Calculated properties

With r²SCAN+rVV10, we obtain for Na2ZrCl6 in P42/mnm (face: (0 0 1)) a weighted surface energy of the Wulff shape of 0.22 J/m^2, a percentage of total facet area from the dominant form in the equilibrium morphology of 46 %, a flatness of the crystal's equilibrium form of 1, a crystal elongation from the Wulff construction of 1.24, a Wadell sphericity of the Wulff polyhedron of 0.92 and an energy of formation of a 5 nm nanocrystal of -2.127 eV atom⁻¹.

Calculations on Hf5Ni21Pt5Te10 in I4 with DFT (r2SCAN) yield a weighted surface energy of the Wulff shape of 0.34 J/m^2, a percentage of total facet area from the dominant form in the equilibrium morphology of 84 %, a flatness of the crystal's equilibrium form of 9.5, a crystal elongation from the Wulff construction of 1 and a Wadell sphericity of the Wulff polyhedron of 0.45.

With DFT (r2SCAN), we obtain for NaUO3 in Pnma a weighted surface energy of the Wulff shape of 1.05 J/m^2, a flatness of the crystal's equilibrium form of 1.01, a crystal elongation from the Wulff construction of 1.04, a Wadell sphericity of the Wulff polyhedron of 0.93 and an energy of formation of a 5 nm nanocrystal of -3.020 eV atom⁻¹.

With r²SCAN+rVV10, we obtain for CsRbBa3IrTa3O13 in Cmcm a weighted surface energy of the Wulff shape of 0.51 J/m^2, a percentage of total facet area from the dominant form in the equilibrium morphology of 74 %, a flatness of the crystal's equilibrium form of 5.35, a crystal elongation from the Wulff construction of 1 and an energy of formation of a 5 nm nanocrystal of -2.806 eV atom⁻¹.

Calculations on CsZr12Si12Sb8Te4 in Fmmm with r²SCAN+rVV10 yield a weighted surface energy of the Wulff shape of 0.46 J/m^2, a percentage of total facet area from the dominant form in the equilibrium morphology of 72 %, a flatness of the crystal's equilibrium form of 4.71, a crystal elongation from the Wulff construction of 1.14, a Wadell sphericity of the Wulff polyhedron of 0.61 and an energy of formation of a 5 nm nanocrystal of -0.606 eV atom⁻¹.

Calculations on Cs2PbC14Bi6 in Pm with r²SCAN+rVV10 yield a weighted surface energy of the Wulff shape of 0.43 J/m^2, a percentage of total facet area from the dominant form in the equilibrium morphology of 73 %, a flatness of the crystal's equilibrium form of 6.68, a crystal elongation from the Wulff construction of 1.04, a Wadell sphericity of the Wulff polyhedron of 0.55 and an energy of formation of a 5 nm nanocrystal of 0.078 eV atom⁻¹.

Calculations on petzite (Ag3AuTe2) with r²SCAN+rVV10 yield a weighted surface energy of the Wulff shape of 0.48 J/m^2, a flatness of the crystal's equilibrium form of 1 and a crystal elongation from the Wulff construction of 1.

With DFT (r2SCAN), we obtain for Hf2GeSb in Cmcm a weighted surface energy of the Wulff shape of 0.52 J/m^2, a percentage of total facet area from the dominant form in the equilibrium morphology of 60 %, a flatness of the crystal's equilibrium form of 3.14, a crystal elongation from the Wulff construction of 1.01, a Wadell sphericity of the Wulff polyhedron of 0.70 and an energy of formation of a 5 nm nanocrystal of -0.489 eV atom⁻¹.

Calculations on LaNiO3 in P-62c with DFT (r2SCAN) yield a weighted surface energy of the Wulff shape of 1.20 J/m^2, a percentage of total facet area from the dominant form in the equilibrium morphology of 32 %, a flatness of the crystal's equilibrium form of 1.02, a crystal elongation from the Wulff construction of 1, a Wadell sphericity of the Wulff polyhedron of 0.97 and an energy of formation of a 5 nm nanocrystal of -2.332 eV atom⁻¹.

With DFT (r2SCAN), we obtain for Li2CoN in P4/mmm a weighted surface energy of the Wulff shape of 0.88 J/m^2, a percentage of total facet area from the dominant form in the equilibrium morphology of 60 %, a flatness of the crystal's equilibrium form of 1, a crystal elongation from the Wulff construction of 1.68, a Wadell sphericity of the Wulff polyhedron of 0.87 and an energy of formation of a 5 nm nanocrystal of -0.236 eV atom⁻¹.

Calculations on Cu2HgSnTe4 in Pnma with r²SCAN+rVV10 yield a weighted surface energy of the Wulff shape of 0.34 J/m^2, a percentage of total facet area from the dominant form in the equilibrium morphology of 38 %, a flatness of the crystal's equilibrium form of 1.12, a crystal elongation from the Wulff construction of 1.1 and an energy of formation of a 5 nm nanocrystal of -0.048 eV atom⁻¹.

Calculations on Ba3Y2O6 in R-3c with DFT (r2SCAN) yield a weighted surface energy of the Wulff shape of 0.84 J/m^2, a percentage of total facet area from the dominant form in the equilibrium morphology of 52 %, a flatness of the crystal's equilibrium form of 1, a crystal elongation from the Wulff construction of 1.36, a Wadell sphericity of the Wulff polyhedron of 0.92 and an energy of formation of a 5 nm nanocrystal of -3.139 eV atom⁻¹.

With DFT (r2SCAN), we obtain for Hf10Ga3Pb2C6 in P-6m2 a weighted surface energy of the Wulff shape of 0.41 J/m^2, a percentage of total facet area from the dominant form in the equilibrium morphology of 85 %, a flatness of the crystal's equilibrium form of 10.16, a crystal elongation from the Wulff construction of 1 and a Wadell sphericity of the Wulff polyhedron of 0.43.

With r²SCAN+rVV10, we obtain for ordered KW3Se1.5S1.5 in P-3 a weighted surface energy of the Wulff shape of 0.42 J/m^2, a percentage of total facet area from the dominant form in the equilibrium morphology of 84 %, a flatness of the crystal's equilibrium form of 1, a crystal elongation from the Wulff construction of 4.28, a Wadell sphericity of the Wulff polyhedron of 0.74 and an energy of formation of a 5 nm nanocrystal of -0.559 eV atom⁻¹.

Calculations on Y4Cd3F18 in I-43m with DFT-PBEsol yield a weighted surface energy of the Wulff shape of 0.60 J/m^2, a flatness of the crystal's equilibrium form of 1, a crystal elongation from the Wulff construction of 1, a Wadell sphericity of the Wulff polyhedron of 0.98 and an energy of formation of a 5 nm nanocrystal of -3.326 eV atom⁻¹.

Calculations on CsBa8O8 in Cmmm with r²SCAN+rVV10 yield a weighted surface energy of the Wulff shape of 0.23 J/m^2, a percentage of total facet area from the dominant form in the equilibrium morphology of 63 %, a flatness of the crystal's equilibrium form of 3.5, a crystal elongation from the Wulff construction of 1.08, a Wadell sphericity of the Wulff polyhedron of 0.68 and an energy of formation of a 5 nm nanocrystal of -2.514 eV atom⁻¹.